Calculated properties

amorphous indium-gallium oxide (3:1 In:Ga), O atom (bonded to 2 In and 1 Ga; 3.10 Å from the defect) at an O vacancy holding one H (charge +1; as H on metal; the missing O was bonded to 3 In; nearest metals In at 2.2 Å, In at 2.5 Å, In at 2.6 Å, In at 2.8 Å and Ga at 3.0 Å) by DFT-r2SCAN (remark: such values missed their lab check; a learned potential made the glass) → ¹⁷O quadrupolar coupling constant C_Q 6.14 MHz, quadrupole asymmetry parameter η 0.20
monoclinic gallium oxide, titanium dopant on a gallium site next to a carbon dopant on an oxygen site, charge +1, on the O site with 3 Ga at 1.84 to 1.94 Å and the Ga site with 6 O at 1.94 to 2.07 Å, atom: Ti with 5 O at 1.90 to 2.14 Å and 1 C at 2.04 Å, part of the defect by PBEsol ΔSCF on r²SCAN geometries (remark: such values missed their lab check, which had only other elements; less sure, as charge may have moved towards the hole) → Ti 2p core-level binding energy shift relative to substitutional Ti on the Ga site in charge state +1 -1.10 eV
reaction HfF4* + SiH3* → HfF3* + SiH3F* on Si-terminated HfSi(210) (axes b < c < a) by RPBE//rev-vdW-DF2 → activation energy relative to the separately adsorbed reactants 0.93 eV
amorphous indium-zinc oxide (1:5 In:Zn), Zn atom (bonded to 4 O at 1.92 to 2.17 Å), defect-free, quenched sample 4 by r²SCAN with semicore states (remark: such values missed their lab check; a learned potential made the glass) → ⁶⁷Zn quadrupole coupling constant (C_Q) 33.4 MHz
4H-silicon carbide, hydrogen interstitial next to a boron dopant on a carbon site, on the quasi-cubic site of C, net spin 1 μB at charge -1 and 0 μB at charge -2 by DFT-r2SCAN (remark: one charge is never the lowest (negative U); the pair isn't bound at some charges; such values missed their lab check) → structural relaxation energy of the q = -1 state from the atomic positions of the q = -2 state 0.91 eV
gas-phase reaction CH3CH2NCH2 → C2H5 + CH2N by a collision-limit estimate on CCSD(T)//PBE0-D3(BJ) with Lindemann falloff (remark: not checked against measurements) → lg(k_upper / s⁻¹) at 300 °C, 100 Pa of N2 -8.6
entrance-channel complex of the protolysis SnCl4(g) + CH3C(O)OH(g) → Sn(CH3C(O)O)Cl3(g) + HCl(g), singlet by ωB97X-D3(BJ) → hydrogen–chlorine distance for the bond that the reaction forms 2.17 Å, H-Cl Mayer bond order (bond formed by the reaction) 0.12
electron-impact ion-pair formation from gas-phase BCl2(NC4H8) yielding BCl2⁻ and rearranged NC4H8⁺, ligand: pyrrolidino by ωB97M-V//ωB97X-D3(BJ) (remark: not checked against measurements) → Eth (thermochemical, 0 K) 9.23 eV
CuAu-I ordered InGaAs2, copper dopant on a gallium site, net spin 1 μB at charge -1 and 0 μB at charge -2 by HISS → ΔQ (-1/-2) 2.21 amu^½ Å, maximum atomic displacement between charge states -1 and -2 0.07 Å
hydroxylated anatase TiO2(001), with 4.7 terminal OH per nm², Si atom (in C4H12NSi; bonded to 2 H and N, and to O of the surface) of the adsorbed product of the step O-H* + SiH2(NEt2)2 → O-SiH2(NEt2)* + HNEt2, coverage 0.78 per nm² by r²SCAN ΔSCF on r²SCAN+rVV10 geometries (remark: its lab check passed, but had no case like this; the real surface's full reconstruction is left out; the product may have lower forms) → EB(Si 2p3/2) (adsorbate-free surface E_vac = 0, calibrated to one experimental line) 106.31 eV
Pb-doped β-Ga2O3 (C2/m, 4.17% of Ga sites substituted, 1.6×10²¹ cm⁻³), periodic array of neutral dopants, site beside 6 O, at the undoped r2SCAN lattice, site symmetry m, no spin-orbit coupling by TASK on r²SCAN geometries (remark: not checked against measurements; another form is close in energy, and other methods may prefer it) → total magnetic moment per dopant 1 μB, magnetisation projected onto the Pb atom 0.38 μB, magnetic moment on the neighbours of Pb 0.61 μB
o-hafnium oxide (Pca21, #29), yttrium dopant on a hafnium site next to a silicon dopant on a hafnium site, charge -1, C1 symmetry, local vibrational mode: the highest of 3, mainly a stretch of O-Si by DFT-r2SCAN → kinetic energy fraction of the mode localized on an O atom near the defect 0.39, mode kinetic energy fraction on O at 1.68 Å from the defect Si atom (higher value of 2 such neighbors) 0.20, kinetic energy distribution (KED) fraction for the Si atom in the defect 0.13, kinetic energy distribution (KED) fraction for the more weakly contributing of 2 O atoms located 1.68 Å from the defect Si 0.03
short-circuited Pt(111)/wurtzite AlN(0001)/Pt(111) capacitor, 8 cation planes thick, fcc Pt strained to fit the film, abrupt single-domain model, with 2/3 N added for each outermost cation at its top interface by RPBE on r²SCAN+rVV10 geometries (remark: not checked against measurements; an electrode reconstructed; such voltages were far off in lab checks, mostly with the wrong sign) → Vbi at D = 0 (top electron barrier minus bottom) 0.05 V
adsorbate-free Co (0001) facet, surface Co atom (bonded to 9 Co, and to Hf of the adsorbate; 0.2 Å below the adsorbate-free surface's top heavy atom) beside intact adsorbed HfBr4, coverage 1.19 per nm² by RPBE ΔSCF on r²SCAN+rVV10 geometries (remark: its lab check passed, but had no case like this; about the mean of a spin-split line) → Co 2p3/2 CLS relative to the substrate component 0.11 eV
Al3O3N in the amorphous state, reaction Al-O + H2 → Al-H + H-O of one molecule with one Al-O bond, at one 1.76 Å bond picked as typical, with the attacked Al bonded to 2 O and 2 N, and the leaving O to 3 Al at angles of 93° and 137° to the bond by r²SCAN+rVV10 (remark: a learned potential made the glass) → ΔZPE of the pre-reaction complex (vs. free molecule + bare glass) 0.20 eV
p(2×2) buckled-dimer reconstruction of clean Si(100), gain peak (mostly the umbrella of CH3 bonded to N) in the infrared difference spectrum (after less before, reacting groups only, field normal to the surface, 20 cm-1 line width) of the step HfCp(NMe2)3 → Hf(C5H5)(NMe2)2* + NMe2*, 1.2 nm² cell by r²SCAN+rVV10 (remark: not checked against measurements; the product may have lower forms) → per-cell gain in infrared absorption intensity, given as that of one equally tall line 3.6 km/mol
zircon (ZrSiO4), rhenium dopant on a zirconium site by DFT-HSE06 (remark: spin-orbit coupling matters here, and is left out; less sure for a partly filled d or f shell; the host's gap may be too narrow) → ε(2+/3+) − Ev 0.83 eV, Ec − ε(2+/3+) 5.63 eV, ε(+/2+) − Ev 2.00 eV, Ec − ε(+/2+) 4.46 eV, ε(0/+) − Ev 3.06 eV, Ec − ε(0/+) 3.40 eV
the gas-phase dissociative ionization e⁻ + CrO2(OH)(OtBu) → CrO2(OH)⁺ + OtBu + 2 e⁻ by PBE0-D3(BJ)//ωB97X-D3(BJ) (remark: not checked against measurements) → Eth (thermochemical, 0 K) 13.37 eV
wurtzite ZnO (P63mc), P on O's site, net spin 1 μB at charge +4 and 0 μB at charge +3 by DFT-HSE06 (remark: it has rearranged away from the named sites; one charge is never the lowest (negative U); the same atoms are lower as another defect; an unsure charge correction; such values missed their lab check) → structural relaxation energy of the q = +4 state from the atomic positions of the q = +3 state 1.05 eV, structural relaxation energy of the q = +3 state from the atomic positions of the q = +4 state 1.12 eV
C-substituted InAlP2 (P-4m2, 12.5% of the In sublattice, dopant concentration 1.4×10²¹ cm⁻³), ordered alloy, periodic array of neutral dopants, at the undoped r2SCAN lattice, site symmetry m, no spin-orbit coupling by HSE06 on r²SCAN geometries (remark: not checked against measurements; another form is close in energy, and other methods may prefer it) → calculated mean energy of the second-lowest majority-spin impurity band in the gap above the valence band edge 2.11 eV, calculated second-lowest majority-spin in-gap impurity band bottom above the VBM 1.63 eV, calculated maximum energy of the second-lowest majority-spin in-gap impurity band above the VBM 2.26 eV, occupation of the second-lowest majority-spin in-gap impurity band 0.0 %, C character of the second-lowest majority-spin impurity band in the band gap 11 %, weight of the second-lowest majority-spin in-gap impurity band on the atoms neighboring C 25 %
amorphous indium-gallium oxide (2:1 In:Ga), In atom (bonded to 5 O; to 6 O without the defect; 1.78 Å from the defect) at an O vacancy (charge +2; the missing O was bonded to 3 In; nearest metals In at 1.8 Å, In at 2.1 Å, In at 2.5 Å, In at 3.3 Å and Ga at 3.3 Å) by HSE06 on r²SCAN geometries (remark: such values missed their lab check, which had only other elements; a learned potential made the glass; includes a lasting rearrangement of the glass) → QCC C_Q for In-115 120 MHz
amorphous InGaZnO4 slab bearing 6.9 OH per square nanometer of surface, band of the antisymmetric Si-Cl stretch of Cl bonded to Si (3 modes per cell) at the reacting site before the step O-H* + O-Si(SiCl3)Cl2* → (O)2Si(SiCl3)Cl* + HCl (earlier: Si2Cl6 binds at O-H and loses Cl as HCl; SiCl3 = trichlorosilyl), 1.2 nm² cell by DFT-PBEsol (remark: one small patch, and a learned potential made the glass) → mean bond length ⟨r⟩ of the stretching bonds 2.053 Å
interstitial H near the orthorhombic HfO2(100)/amorphous SiO2 interface, 4.0 Å into the orthorhombic HfO2 from interface 2, bonded to 1 O at charge +1, bonded to 3 Hf at charge -2 by DFT-r2SCAN (remark: one site in one model; the H stays a proton, with its electrons on the stack's own atoms; its depth differs with its charge; the same calculation in HSE06 missed its lab check) → disproportionation energy U_eff for 2 D^q → D^(q+1) + D^(q−1), q = -1 3.79 eV
bare (110)-oriented W, band of the rock of CH3 bonded to N (the highest in wavenumber of 3 such; one mode per cell) at the reacting site after the step SiMe3(NMe2) → SiMe3* + NMe2*, 1.1 nm² cell by rev-vdW-DF2 (remark: such values missed their lab check in r2SCAN+rVV10; the product may have lower forms) → harmonic vibrational wavenumber ν̃ 1150 1/cm